Computed values

[r2SCAN] orthorhombic Cd2GePbAs4 (Fmm2): cell length a = 8.512 Å, unit-cell edge length b = 8.506 Å, cell parameter along the c axis = 12.21 Å, density ρ = 6.042 g/cm^3, average nearest-neighbor distance ⟨d_NN⟩ = 2.540 Å, mean bond length at the Cd site for 4-fold coordination = 2.633 Å
[PBEsol] Ga3Bi (P63/mmc), Sb substituting for Bi, 1 in 6: cell length a = 6.349 Å, cell parameter along the c axis = 4.907 Å, ⟨d⟩ from the doped site to its 12 NNs = 3.098 Å, ΔV/V (per-atom volumes) = -1.956 %
[r2SCAN] hexagonal Zr4C2PSe (P-6m2): cell length a = 3.470 Å, cell parameter along the c axis = 12.40 Å, density ρ = 6.407 g/cm^3, average nearest-neighbor distance ⟨d_NN⟩ = 2.446 Å, mean bond length at the P site for 6-fold coordination = 2.674 Å
[r2SCAN] ilmenite-type lithium metaniobate (R-3), Al incorporated on the Li sublattice, site fraction 1/8: cell length a = 5.177 Å, cell parameter along the c axis = 13.99 Å, ⟨d⟩ from the doped site to its 6 NNs = 1.955 Å, ΔV/V (per-atom volumes) = -2.873 %